DFT results

Rb2Sb4S7 (#14)
functional: r2SCAN+rVV10
net magnetization: 0.00 μB per atom